When a free-standing 0.66 nm thick (100) film of TaN (Fm-3m) (3 atomic layers) is calculated with PBEsol + non-self-consistent spin-orbit coupling on rescaled r2SCAN geometries, the density of states at the Fermi level is 0.760 states/(eV atom).